{"compound": "V5P3N", "space_group": "P63/mcm", "system": "neutral V vacancy (8-fold site), 36-atom cell, from the pure elements", "method": "HSE06", "remark": "doubtful: it includes the strain energy of another functional's geometry", "E_form [eV]": 0.83}
{"compound": "ScNi5Ga7", "space_group": "C2", "system": "neutral Ni vacancy (next to 6 Ga and 4 Ni), 26-atom cell, from the pure elements", "method": "r2SCAN", "E_form [eV]": 1.47}